DFT results

When a sheet of FeMoO4Cl [P4/nmm] (1 layer) is calculated with HSE03 (remark: not the ground state), the theoretical band gap is 2.82 eV.
When InSiCN [P3m1] is calculated with HSE06 hybrid DFT, the theoretical band gap is 2.72 eV.
We ran HSE06 hybrid DFT on the (100) surface of LaNi9In2 [P4/mbm] (8.2 Å film) and found that its theoretical band gap is 0.00 eV.
We ran HSE12 on SrSnS$_2$(110) surface [Pmn2$_1$] (t$_{film}$ = 11.7 Å) and found that its theoretical band gap is 1.06 eV.
We ran HSE12s on Ba4PtAg2 [C2/m] and found that its theoretical band gap is 0.00 eV.
We ran HSE06 hybrid DFT on Ag$_2$CdGeTe$_3$S [P1] and found that its theoretical band gap is 1.07 eV.
We ran HSE06+D3 on a sheet of SbAsTe$_3$ [C2/m] (thickness of 2 layers) and found that its theoretical band gap is 0.68 eV.
We ran r2SCAN+SOC on Ag$_5$Cu$_3$(100) surface [I4mm] (t$_{film}$ = 7.9 Å) and found that its theoretical band gap is 0.00 eV.
We ran r2SCAN meta-GGA on SiGe4C3 [I-42m] and found that its theoretical band gap is 0.58 eV.
When a (11-20) film of MoRuGe (about 8 Å thick (on the ordered crystal's own axes)) is calculated with HSE06 hybrid DFT, the theoretical band gap is 0.00 eV.
We ran HSE06 hybrid DFT on Ta$_8$Ni [I4/mmm] and found that its theoretical band gap is 0.00 eV.
When Pt$_2$Ni$_8$Ga(100) surface [C2/m] (t$_{film}$ = 12.3 Å) is calculated with HSE06 hybrid DFT, the theoretical band gap is 0.00 eV.
When LaFeSi$_2$(001) surface [Cmcm] (t$_{film}$ = 10.0 Å) is calculated with DFT (PBEsol), the theoretical band gap is 0.00 eV.
When BaSr$_3$Pd(100) surface [I4mm] (t$_{film}$ = 9.1 Å) is calculated with BLYP, the theoretical band gap is 0.00 eV.
When GaAl$_4$BP$_6$ [Cm] is calculated with M05, the theoretical band gap is 2.58 eV.
We ran r2SCAN meta-GGA on Ti$_2$Co$_2$NiSi$_4$(11$\bar{2}$0) surface [P$\bar{3}$m1] (t$_{film}$ = 5.7 Å) and found that its theoretical band gap is 0.00 eV.
We ran HSEsol on GaAl$_3$BAs$_5$(11$\bar{2}$0) surface [R3m] (t$_{film}$ = 7.8 Å) and found that its theoretical band gap is 1.53 eV.
When IrRhAl$_4$ [C2/m] is calculated with DFT (PBEsol), the theoretical band gap is 0.00 eV.
When ZrNiCuAl(11$\bar{2}$0) surface [P$\bar{6}$m2] (t$_{film}$ = 10.3 Å) is calculated with HSE06 hybrid DFT, the theoretical band gap is 0.00 eV.
When Sb$_3$Te$_2$(11$\bar{2}$0) surface [R$\bar{3}$m] (t$_{film}$ = 10.5 Å) is calculated with HSE06 hybrid DFT, the theoretical band gap is 0.00 eV.
We ran HSE06 hybrid DFT on CaH$_2$F$_4$(010) surface [Fddd] (t$_{film}$ = 5.0 Å) and found that its theoretical band gap is 9.31 eV.
When Sr$_3$InAlSi$_2$(010) surface [Imm2] (t$_{film}$ = 11.9 Å) is calculated with HSE12s, the theoretical band gap is 0.00 eV.
When a (100) film of Pd$_5$Au$_7$ (thickness ≈ 13 Å, indexed as {10-12} in the underlying hexagonal cell, Cd substituted for the outermost Au) is calculated with HISS, the theoretical band gap is 0.00 eV.
When NiAlNO(100) surface [P4/nmm] (t$_{film}$ = 3.5 Å) is calculated with HSE06 hybrid DFT, the theoretical band gap is 1.19 eV.
When CaZnO$_2$ [Pnma] is calculated with DFT (PBEsol), the theoretical band gap is 2.02 eV.
When MgAc$_2$O$_4$(100) surface [I4/mmm] (t$_{film}$ = 9.8 Å) is calculated with HISS, the theoretical band gap is 3.62 eV.
When KGeVCl$_6$(11$\bar{2}$0) surface [P312] (t$_{film}$ = 9.8 Å) is calculated with DFT-LDA, the theoretical band gap is 0.00 eV.
We ran r2SCAN meta-GGA on a (10-10) film of Sr$_2$Cu$_3$Al$_6$ (thickness ≈ 13 Å, indices referred to the ordered cell, Au substituted for the outermost Cu) and found that its theoretical band gap is 0.00 eV.
When ScAlInGaO$_6$ [R3] is calculated with r2SCAN meta-GGA, the theoretical band gap is 3.79 eV.
We ran HSE06 hybrid DFT on Sc$_3$Ru$_2$Co(010) surface [Cmmm] (t$_{film}$ = 13.3 Å) and found that its theoretical band gap is 0.00 eV.
When V$_2$MoAl [Ama2] is calculated with r2SCAN meta-GGA, the theoretical band gap is 0.00 eV.
We ran HSE12s on Ca$_2$SnO$_4$(100) surface [Pbam] (t$_{film}$ = 5.7 Å) and found that its theoretical band gap is 2.95 eV. Experiment gives bulk Ca2SnO4 (Pbam) a band gap of 5.05 eV.